First-principles data

crystal; space group; theory; remark; E_mix (ref. TiSi2O6 and TiC2O6, both C222) [meV per atom]
TiSiCO6; P2; PBEsol; doubtful: the cell and its end members may not have kept one structure; -1.690